First-principles data

* intermetallic Rh8Pt, (110) thin film, thickness ≈ 11 Å, indexed as {100} in the underlying cubic cell: HSE WF 5.24 eV
* intermetallic WCr4 (space group I4/m), (110) surface, film 4.6 angstroms in thickness: HSE WF 3.95 eV
* intermetallic V2WMo2 (space group R-3m), (10-11) surface, film 10.8 angstroms in thickness: GGA-PBEsol WF 3.70 eV
* Ta2NiSi2 (space group C2/m), (100) surface, 8.3 Å film: r²SCAN WF 4.45 eV
* scandium zirconium nitride Sc2ZrN3 (space group P-3m1), (10-10) surface, film 13.8 angstroms in thickness: GGA-PBEsol WF 3.87 eV
* intermetallic Mg2FeGa3 (space group Cmcm), (110) surface, film 9.0 angstroms in thickness: HSE WF 3.78 eV
* intermetallic Ba2Au2Sn (space group Immm), (100) surface, film 9.5 angstroms in thickness: BEEF-vdW WF 2.99 eV
* Nb5Ru (space group P4/mmm), (110) surface, 9.1 Å film: vdW-DF2 WF 4.65 eV
* hafnium tungsten titanium carbide Hf2WTiC4 (space group R3m), (11-20) surface, film 4.7 angstroms in thickness: r²SCAN WF 3.88 eV
* intermetallic ScRhPtZn (space group F-43m), (110) surface, film 4.4 angstroms in thickness: r²SCAN WF 4.03 eV
* TiSe2 (space group P63/mmc), sheet, 2 layers: LDA+SOC (remark: doubtful) WF 5.94 eV
* zirconium molybdenum boride Zr2MoB6 (space group P6/mmm), (10-10) surface, film 13.9 angstroms in thickness: HSE WF 4.17 eV
* intermetallic BaCa (space group P4/nmm), (100) surface, film 9.3 angstroms in thickness: HSE WF 2.52 eV
* intermetallic Y2ScIn2 (space group P4/mbm), (100) surface, film 3.9 angstroms in thickness: HSE WF 3.10 eV
* RuRh4Pt4 (space group I4/mmm), (100) surface, 4.1 Å film: GGA-PBEsol WF 4.84 eV
* vanadium tungsten molybdenum germanide VWMoGe6 (space group Fmm2), (100) surface, film 4.6 angstroms in thickness: GGA-PBEsol WF 4.51 eV
* VRh2Pt (space group Ama2), (100) surface, 6.5 Å film: MS1 WF 5.21 eV
* YGa6 (space group P4/nbm), (101) surface, 9.2 Å film: GGA-PBEsol WF 4.33 eV
* intermetallic CoAuCuSn3 (space group P-3m1), (10-10) surface, film 10.6 angstroms in thickness: GGA-PBEsol WF 4.35 eV
* tantalum molybdenum nitride TaMoN (space group R3m), (11-20) surface, film 4.4 angstroms in thickness: r²SCAN WF 3.67 eV
* Ni5GeAs2, (001) film, about 11 Å thick (on the ordered crystal's own axes), with Sb for the outermost As: HSE12s+SOC WF 4.96 eV
* Ta2CN (space group P-6m2), (11-20) surface, film 4.5 angstroms in thickness: r²SCAN+SOC WF 4.22 eV
* Pt4S3Se3Te2 (space group Cm), sheet, 2 layers: DFT-LDA (remark: doubtful) WF 5.51 eV
* vanadium molybdenum arsenide VMoAs4 (space group Cm), (010) surface, film 4.9 angstroms in thickness: r²SCAN WF 4.55 eV
* ScGeTe, (100) thin film, thickness t ≈ 10 Å (ordered-cell indices), S substitution at the outermost Te sites: HSE WF 4.16 eV
* niobium telluride Nb5Te4 (space group I4/m), (101) surface, film 6.8 angstroms in thickness: r²SCAN WF 3.96 eV
* TaCu2Al (space group P4mm), (110) surface, 9.9 Å film: HSE WF 4.31 eV
* LaCuAuGe2 (space group I-4m2), (100) surface, 10.7 Å film: HSE WF 3.99 eV
* lanthanum palladium germanide La2Pd2Ge, (100) thin film, with a thickness of about 11 Å, orientation given in the ordered crystal's own axes: rev-vdW-DF2 WF 2.91 eV
* iridium silicide Ir2Si (space group Pnma), (100) surface, film 10.5 angstroms in thickness: r²SCAN WF 4.93 eV
* IrAl2 (space group P-62m), (10-10) surface, 12.3 Å film: HISS WF 4.80 eV
* intermetallic MgGa2 (space group P63/mmc), (0001) surface, film 3.4 angstroms in thickness: mBEEF (remark: doubtful) WF 4.31 eV